Simulation summary

r²SCAN run on ordered ScIn0.75Al0.25 (P4/mmm, #123) finished: free-carrier plasma energy without interband screening = 3.62 eV, lowest bare plasma energy over all polarisations = 3.22 eV, lowest plasmon excitation energy = 13.15 eV, opaque-surface solar absorptance α_sol = 47 %, visible light transmittance of a 10 nm film = 27 %, hyperbolic bandwidth = 0.00 eV
r2SCAN+U run on Ca2CeMoO6 (P21/c) finished: electric field gradient Vzz at Ca = -2.72 ×10²¹ V/m², EFG asymmetry parameter η at the Ca site = 0.63, abs(CQ) for Ca = 2.68 MHz, maximum calcium nuclear quadrupole resonance (NQR) frequency = 0.550 MHz, electric field gradient Vzz at Mo = -11.6 ×10²¹ V/m², EFG asymmetry parameter η at the Mo site = 0.21